r2SCAN+rVV10 gives AsCuLuO (P4/nmm) a density of 8.82 g/cm³, an energy above competing phases of 48 meV/atom, a cohesive energy of 5.51 eV/atom and a states at Fermi level of 0.38 per eV per atom. G0W0 with spin-orbit coupling gives scandium indium oxide (ScInO<sub>3</sub>) (R-3) a calculated band gap of 5.27 eV. DFT-r2SCAN gives CrO<sub>7</sub>SbY<sub>2</sub> (Imma) a volume of 12.0 Å³ per atom. DFT-HSE06 gives Sc<sub>2</sub>SiTe (R-3m) a density of 4.43 g/cm³ and an energy above competing phases of 41 meV/atom. DFT-r2SCAN predicts that As<sub>2</sub>FeO<sub>6</sub> (P-31m) has a shear modulus of 70 GPa and a Young's modulus of 183 GPa. DFT-r2SCAN gives Fe10GaB3 (Fm-3m) a formation energy of -0.09 eV per atom. DFT-r2SCAN gives ilmenite-type GeMgO<sub>3</sub> a density of 4.96 g/cm³, an energy above competing phases of 9 meV/atom and a cohesive energy of 5.16 eV/atom. Experimentally, GeMgO3 (R-3) has a density of 4.97 g/cm³ (ilmenite). DFT-r2SCAN gives Ti2NbO (Cmmm) a magnetic moment of 0.00 μB per atom. DFT-r2SCAN gives the (010) surface of MgIrO4 (P2/c) an ionization energy of 5.73 eV. DFT-r2SCAN gives the (010) surface of Ca2Pd2In (C2/c) a work function of 3.33 eV. anisotropic Eliashberg theory in r2SCAN gives AsSc<sub>5</sub>Se<sub>4</sub> (I4/m) a superconducting temperature by anisotropic Eliashberg theory in r2SCAN of 2.0 K. r2SCAN+U predicts that lanthanum molybdenum oxide (LaMoO<sub>3</sub>) (Pnma) has a density of 6.98 g/cm³ and an energy above competing phases of -72 meV/atom. DFT-r2SCAN predicts that AsRhSb (P2<sub>1</sub>/c) has a lattice thermal conductivity along a at 300 K by the Boltzmann equation in r2SCAN of 20.11 W/(m K), a lattice thermal conductivity along b at 300 K by the Boltzmann equation in r2SCAN of 21.64 W/(m K), a lattice thermal conductivity along c at 300 K by the Boltzmann equation in r2SCAN of 21.41 W/(m K), a free path beyond which half of the heat is carried at 300 K by the Boltzmann equation in r2SCAN of 87.1 nm, a mean lattice thermal conductivity with one isotope of each element at 300 K by the Boltzmann equation in r2SCAN of 20.81 W/(m K) and a share of the heat-carrying phonons' scattering that is by four-phonon collisions at 300 K by the Boltzmann equation in r2SCAN of 3.9 %. r2SCAN, from the Fermi surface predicts that L21 CuRh<sub>2</sub>Sn has a mean plasma frequency of 5.15 eV. DFT-r2SCAN gives Cu3NbSe2S2 (Cmm2) a volume of 21.6 Å³ per atom. DFT-HSE06 gives K3Ca2BiO6 (C2/m) a calculated band gap of 3.34 eV. r2SCAN, with independent particles gives strontium palladium germanide (Sr<sub>2</sub>Pd<sub>2</sub>Ge) (Fdd2) a film's extinction coefficient k at 248 nm of 1.70 and a film's refractive index n at 248 nm of 1.46. r2SCAN+rVV10 gives the (01-12) surface of As3Se2 (R-3m) (remark: perhaps lowered by a distortion) a surface energy of 0.27 J/m². DFT-r2SCAN gives ReAl<sub>12</sub> intermetallic (Im-3) a magnetic moment of 0.00 μB per atom. time-dependent r2SCAN predicts that Al<sub>2</sub>O<sub>7</sub>Si<sub>2</sub> (C2/m) has a main peak of electron energy loss by TDDFT of 25.4 eV. DFT-PBEsol gives hafnium titanium nitride (Hf<sub>4</sub>TiN<sub>4</sub>) (I4/m) (wavelength: 633, thickness: 10) a redness a* less yellowness b* of -11.5. vdW-DF3-opt2 gives Nb<sub>3</sub>W<sub>2</sub>Mo<sub>4</sub> intermetallic (P-3m1) a formation energy of -0.10 eV per atom. DFT-r2SCAN predicts that the (001) surface of Bi2NiMnO6 (P21/c) (remark: may be polar) has a surface energy of 1.13 J/m². DFT-HSE06 gives As<sub>3</sub>NaO<sub>12</sub>Ti<sub>2</sub> (R-3c) a calculated band gap of 4.41 eV.